{"compound": "isolated neutral Kr–Rb atom pair", "system": "lowest electronic state found, relative to the separated-atom limit", "method": "scalar-relativistic LDA", "remark": "not checked against measurements", "interaction energy at a separation of 3.5 Å [eV]": -0.028, "interaction energy at a separation of 3.75 Å [eV]": -0.041}
{"compound": "isolated neutral Ru–La atom pair", "system": "lowest electronic state found, relative to the separated-atom limit", "method": "scalar-relativistic ωB97M-V", "remark": "not checked against measurements", "interaction energy at a separation of 0.35 Å [eV]": 9111.0, "interaction energy at a separation of 0.4 Å [eV]": 6301.4, "interaction energy at a separation of 0.45 Å [eV]": 4541.8, "interaction energy at a separation of 0.5 Å [eV]": 3353.0, "interaction energy at a separation of 0.6 Å [eV]": 1882.0, "interaction energy at a separation of 0.7 Å [eV]": 1082.6}
{"compound": "isolated neutral K–Sc atom pair", "system": "lowest electronic state found, relative to the separated-atom limit", "method": "scalar-relativistic LDA", "remark": "not checked against measurements", "interaction energy at a separation of 0.5 Å [eV]": 868.2, "interaction energy at a separation of 0.6 Å [eV]": 523.9, "interaction energy at a separation of 0.7 Å [eV]": 326.6, "interaction energy at a separation of 0.8 Å [eV]": 200.4, "interaction energy at a separation of 0.9 Å [eV]": 125.4, "interaction energy at a separation of 1 Å [eV]": 84.26}
{"compound": "an isolated pair of neutral Rb and Tl atoms", "system": "lowest electronic state found, relative to the separate atoms", "method": "scalar-relativistic Hartree-Fock", "remark": "not checked against measurements; lacks spin-orbit coupling, which matters here", "interaction energy at a separation of 1.1 Å [eV]": 178.4, "interaction energy at a separation of 1.2 Å [eV]": 119.7, "interaction energy at a separation of 1.3 Å [eV]": 82.15, "interaction energy at a separation of 1.4 Å [eV]": 57.35, "interaction energy at a separation of 1.5 Å [eV]": 40.61, "interaction energy at a separation of 1.6 Å [eV]": 29.11}
{"compound": "isolated neutral Ti–Pd atom pair", "system": "lowest electronic state found, relative to the separated-atom limit", "method": "scalar-relativistic MP2", "remark": "not checked against measurements; far from CCSD(T), as second order isn't enough", "interaction energy at a separation of 1.4 Å [eV]": 12.32}
{"compound": "isolated neutral Cu–Kr atom pair", "system": "lowest electronic state found, relative to the separated-atom limit", "method": "scalar-relativistic r²SCAN", "remark": "not checked against measurements", "interaction energy at a separation of 2 Å [eV]": 1.003, "interaction energy at a separation of 2.2 Å [eV]": 0.344, "interaction energy at a separation of 2.4 Å [eV]": 0.104, "interaction energy at a separation of 2.6 Å [eV]": 0.018}
{"compound": "an isolated pair of neutral H and V atoms", "system": "lowest electronic state found, relative to the separate atoms", "method": "scalar-relativistic LDA", "remark": "not checked against measurements", "interaction energy at a separation of 0.05 Å [eV]": 4680.1, "interaction energy at a separation of 0.07 Å [eV]": 2980.2, "interaction energy at a separation of 0.1 Å [eV]": 1774.9, "interaction energy at a separation of 0.125 Å [eV]": 1257.3, "interaction energy at a separation of 0.15 Å [eV]": 938.8, "interaction energy at a separation of 0.2 Å [eV]": 576.7}
{"compound": "isolated B⁰–B⁰ atom pair", "system": "lowest electronic state found, relative to the separated-atom limit", "method": "scalar-relativistic Hartree-Fock", "remark": "not checked against measurements", "interaction energy at a separation of 0.6 Å [eV]": 54.55, "interaction energy at a separation of 0.7 Å [eV]": 36.33, "interaction energy at a separation of 0.8 Å [eV]": 24.07, "interaction energy at a separation of 0.9 Å [eV]": 15.46, "interaction energy at a separation of 1 Å [eV]": 8.009, "interaction energy at a separation of 1.1 Å [eV]": 2.912}
{"compound": "an isolated pair of neutral Ge and Rb atoms", "system": "lowest electronic state found, relative to the separate atoms", "method": "scalar-relativistic r²SCAN", "remark": "not checked against measurements", "interaction energy at a separation of 0.7 Å [eV]": 594.3, "interaction energy at a separation of 0.8 Å [eV]": 351.5, "interaction energy at a separation of 0.9 Å [eV]": 220.8, "interaction energy at a separation of 1 Å [eV]": 144.8, "interaction energy at a separation of 1.1 Å [eV]": 97.17, "interaction energy at a separation of 1.2 Å [eV]": 65.87}
{"compound": "isolated neutral Zr–Ta atom pair", "system": "lowest electronic state found, relative to the separated-atom limit", "method": "scalar-relativistic PBE0", "remark": "not checked against measurements; lacks spin-orbit coupling, which matters here", "interaction energy at a separation of 1.8 Å [eV]": -0.151, "interaction energy at a separation of 2 Å [eV]": -2.666}
{"compound": "isolated neutral Cr–Ru atom pair", "system": "lowest electronic state found, relative to the separated-atom limit", "method": "scalar-relativistic PBE0", "remark": "not checked against measurements", "interaction energy at a separation of 1.2 Å [eV]": 32.80, "interaction energy at a separation of 1.3 Å [eV]": 17.47, "interaction energy at a separation of 1.4 Å [eV]": 8.548, "interaction energy at a separation of 1.5 Å [eV]": 3.583, "interaction energy at a separation of 1.6 Å [eV]": 1.001, "interaction energy at a separation of 1.8 Å [eV]": -0.629}
{"compound": "an isolated pair of neutral Ru and Cd atoms", "system": "lowest electronic state found, relative to the separate atoms", "method": "scalar-relativistic LDA", "remark": "not checked against measurements", "interaction energy at a separation of 0.35 Å [eV]": 8332.8, "interaction energy at a separation of 0.4 Å [eV]": 5707.4, "interaction energy at a separation of 0.45 Å [eV]": 4078.5, "interaction energy at a separation of 0.5 Å [eV]": 3016.9, "interaction energy at a separation of 0.6 Å [eV]": 1722.5, "interaction energy at a separation of 0.7 Å [eV]": 991.7}
{"compound": "isolated neutral Be–Tl atom pair", "system": "lowest electronic state found, relative to the separated-atom limit", "method": "scalar-relativistic r²SCAN", "remark": "not checked against measurements; lacks spin-orbit coupling, which matters here", "interaction energy at a separation of 1.3 Å [eV]": 14.47, "interaction energy at a separation of 1.4 Å [eV]": 9.631, "interaction energy at a separation of 1.5 Å [eV]": 6.334, "interaction energy at a separation of 1.6 Å [eV]": 4.086, "interaction energy at a separation of 1.8 Å [eV]": 1.561, "interaction energy at a separation of 2 Å [eV]": 0.207}
{"compound": "isolated neutral Re–Bi atom pair", "system": "lowest electronic state found, relative to the separated-atom limit", "method": "scalar-relativistic CCSD(T)", "remark": "not checked against measurements; less sure, as one determinant describes the pair poorly", "interaction energy at a separation of 0.45 Å [eV]": 8146.6}
{"compound": "isolated neutral B–In atom pair", "system": "lowest electronic state found, relative to the separated-atom limit", "method": "scalar-relativistic MP2", "remark": "not checked against measurements", "interaction energy at a separation of 1.5 Å [eV]": 4.325, "interaction energy at a separation of 1.6 Å [eV]": 2.506, "interaction energy at a separation of 1.8 Å [eV]": 0.015, "interaction energy at a separation of 2 Å [eV]": -0.947}
{"compound": "isolated neutral Si–Os atom pair", "system": "lowest electronic state found, relative to the separated-atom limit", "method": "scalar-relativistic Hartree-Fock", "remark": "not checked against measurements", "interaction energy at a separation of 0.25 Å [eV]": 9918.8, "interaction energy at a separation of 0.3 Å [eV]": 6329.2, "interaction energy at a separation of 0.35 Å [eV]": 4245.8, "interaction energy at a separation of 0.4 Å [eV]": 2957.4, "interaction energy at a separation of 0.45 Å [eV]": 2101.2, "interaction energy at a separation of 0.5 Å [eV]": 1515.2}
{"compound": "isolated neutral O–Hf atom pair", "system": "lowest electronic state found, relative to the separated-atom limit", "method": "scalar-relativistic r²SCAN", "remark": "not checked against measurements; lacks spin-orbit coupling, which matters here", "interaction energy at a separation of 0.8 Å [eV]": 141.1, "interaction energy at a separation of 0.9 Å [eV]": 78.76, "interaction energy at a separation of 1 Å [eV]": 43.32, "interaction energy at a separation of 1.1 Å [eV]": 22.20, "interaction energy at a separation of 1.2 Å [eV]": 9.138, "interaction energy at a separation of 1.3 Å [eV]": 1.028}
{"compound": "an isolated pair of neutral Cr and Te atoms", "system": "lowest electronic state found, relative to the separate atoms", "method": "scalar-relativistic PBE0", "remark": "not checked against measurements", "interaction energy at a separation of 1.3 Å [eV]": 48.08, "interaction energy at a separation of 1.4 Å [eV]": 31.51, "interaction energy at a separation of 1.5 Å [eV]": 20.71, "interaction energy at a separation of 1.6 Å [eV]": 13.04, "interaction energy at a separation of 1.8 Å [eV]": 4.052, "interaction energy at a separation of 2 Å [eV]": -0.005}
{"compound": "an isolated pair of neutral Kr and In atoms", "system": "lowest electronic state found, relative to the separate atoms", "method": "scalar-relativistic Hartree-Fock", "remark": "not checked against measurements", "interaction energy at a separation of 1.3 Å [eV]": 65.90, "interaction energy at a separation of 1.4 Å [eV]": 46.21, "interaction energy at a separation of 1.5 Å [eV]": 32.67, "interaction energy at a separation of 1.6 Å [eV]": 23.23, "interaction energy at a separation of 1.8 Å [eV]": 11.96, "interaction energy at a separation of 2 Å [eV]": 6.345}
{"compound": "an isolated pair of neutral K and Ba atoms", "system": "lowest electronic state found, relative to the separate atoms", "method": "scalar-relativistic ωB97M-V", "remark": "not checked against measurements", "interaction energy at a separation of 1.2 Å [eV]": 94.22, "interaction energy at a separation of 1.3 Å [eV]": 67.80, "interaction energy at a separation of 1.4 Å [eV]": 49.41, "interaction energy at a separation of 1.5 Å [eV]": 35.97, "interaction energy at a separation of 1.6 Å [eV]": 26.53, "interaction energy at a separation of 1.8 Å [eV]": 14.84}
{"compound": "an isolated pair of neutral S and Mn atoms", "system": "lowest electronic state found, relative to the separate atoms", "method": "scalar-relativistic CCSD(T)", "remark": "not checked against measurements", "interaction energy at a separation of 0.2 Å [eV]": 7685.2, "interaction energy at a separation of 0.25 Å [eV]": 4899.7, "interaction energy at a separation of 0.3 Å [eV]": 3206.8, "interaction energy at a separation of 0.35 Å [eV]": 2180.5, "interaction energy at a separation of 0.4 Å [eV]": 1532.9, "interaction energy at a separation of 0.45 Å [eV]": 1104.6}
{"compound": "isolated neutral Mo–Ru atom pair", "system": "lowest electronic state found, relative to the separated-atom limit", "method": "scalar-relativistic Hartree-Fock", "remark": "not checked against measurements", "interaction energy at a separation of 1.3 Å [eV]": 41.32, "interaction energy at a separation of 1.4 Å [eV]": 24.99, "interaction energy at a separation of 1.5 Å [eV]": 15.38, "interaction energy at a separation of 1.6 Å [eV]": 9.947, "interaction energy at a separation of 1.8 Å [eV]": 5.375, "interaction energy at a separation of 2 Å [eV]": 3.244}
{"compound": "isolated neutral B–Au atom pair", "system": "lowest electronic state found, relative to the separated-atom limit", "method": "scalar-relativistic PBE0", "remark": "not checked against measurements", "interaction energy at a separation of 1.1 Å [eV]": 24.17, "interaction energy at a separation of 1.2 Å [eV]": 13.20, "interaction energy at a separation of 1.3 Å [eV]": 6.360, "interaction energy at a separation of 1.4 Å [eV]": 2.085, "interaction energy at a separation of 1.5 Å [eV]": -0.548, "interaction energy at a separation of 1.6 Å [eV]": -2.115}
{"compound": "isolated neutral H–Ba atom pair", "system": "lowest electronic state found, relative to the separated-atom limit", "method": "scalar-relativistic r²SCAN", "remark": "not checked against measurements", "interaction energy at a separation of 0.6 Å [eV]": 92.04, "interaction energy at a separation of 0.7 Å [eV]": 57.90, "interaction energy at a separation of 0.8 Å [eV]": 36.83, "interaction energy at a separation of 0.9 Å [eV]": 23.64, "interaction energy at a separation of 1 Å [eV]": 15.23, "interaction energy at a separation of 1.1 Å [eV]": 9.720}
{"compound": "isolated neutral O–Ge atom pair", "system": "lowest electronic state found, relative to the separated-atom limit", "method": "scalar-relativistic Hartree-Fock", "remark": "not checked against measurements", "interaction energy at a separation of 0.45 Å [eV]": 703.5, "interaction energy at a separation of 0.5 Å [eV]": 511.9, "interaction energy at a separation of 0.6 Å [eV]": 288.0, "interaction energy at a separation of 0.7 Å [eV]": 172.5, "interaction energy at a separation of 0.8 Å [eV]": 106.6, "interaction energy at a separation of 0.9 Å [eV]": 62.99}
{"compound": "an isolated pair of neutral In and Cs atoms", "system": "lowest electronic state found, relative to the separate atoms", "method": "scalar-relativistic Hartree-Fock", "remark": "not checked against measurements", "interaction energy at a separation of 1.4 Å [eV]": 66.98, "interaction energy at a separation of 1.5 Å [eV]": 47.87, "interaction energy at a separation of 1.6 Å [eV]": 34.59, "interaction energy at a separation of 1.8 Å [eV]": 18.47, "interaction energy at a separation of 2 Å [eV]": 10.09, "interaction energy at a separation of 2.2 Å [eV]": 5.578}
{"compound": "isolated neutral Ni–Zr atom pair", "system": "lowest electronic state found, relative to the separated-atom limit", "method": "scalar-relativistic CCSD(T)", "remark": "not checked against measurements; less sure, as one determinant describes the pair poorly", "interaction energy at a separation of 0.9 Å [eV]": 173.2, "interaction energy at a separation of 1 Å [eV]": 103.1, "interaction energy at a separation of 1.1 Å [eV]": 61.86, "interaction energy at a separation of 2 Å [eV]": -2.307}
{"compound": "an isolated pair of neutral C and Pt atoms", "system": "lowest electronic state found, relative to the separate atoms", "method": "scalar-relativistic PBE0", "remark": "not checked against measurements", "interaction energy at a separation of 0.5 Å [eV]": 723.1, "interaction energy at a separation of 0.6 Å [eV]": 403.7, "interaction energy at a separation of 0.7 Å [eV]": 226.5}
{"compound": "isolated neutral Ba–Pt atom pair", "system": "lowest electronic state found, relative to the separated-atom limit", "method": "scalar-relativistic Hartree-Fock", "remark": "not checked against measurements", "interaction energy at a separation of 0.9 Å [eV]": 559.3, "interaction energy at a separation of 1 Å [eV]": 350.1, "interaction energy at a separation of 1.1 Å [eV]": 219.6}
{"compound": "isolated neutral Na–Ta atom pair", "system": "lowest electronic state found, relative to the separated-atom limit", "method": "scalar-relativistic Hartree-Fock", "remark": "not checked against measurements; lacks spin-orbit coupling, which matters here", "interaction energy at a separation of 1.5 Å [eV]": 13.69, "interaction energy at a separation of 1.6 Å [eV]": 9.693, "interaction energy at a separation of 1.8 Å [eV]": 5.275, "interaction energy at a separation of 2 Å [eV]": 3.134, "interaction energy at a separation of 2.2 Å [eV]": 1.764, "interaction energy at a separation of 2.4 Å [eV]": 0.950}
{"compound": "isolated neutral H–Ru atom pair", "system": "lowest electronic state found, relative to the separated-atom limit", "method": "scalar-relativistic ωB97M-V", "remark": "not checked against measurements", "interaction energy at a separation of 0.6 Å [eV]": 58.40, "interaction energy at a separation of 0.7 Å [eV]": 32.25, "interaction energy at a separation of 0.8 Å [eV]": 17.73, "interaction energy at a separation of 0.9 Å [eV]": 9.295, "interaction energy at a separation of 1 Å [eV]": 4.228, "interaction energy at a separation of 1.1 Å [eV]": 1.138}
{"compound": "isolated neutral B–Pd atom pair", "system": "lowest electronic state found, relative to the separated-atom limit", "method": "scalar-relativistic CCSD(T)", "remark": "not checked against measurements", "interaction energy at a separation of 0.125 Å [eV]": 10506.5, "interaction energy at a separation of 0.15 Å [eV]": 7617.6, "interaction energy at a separation of 0.2 Å [eV]": 4503.9, "interaction energy at a separation of 0.25 Å [eV]": 2873.8, "interaction energy at a separation of 0.3 Å [eV]": 1890.4, "interaction energy at a separation of 0.35 Å [eV]": 1283.7}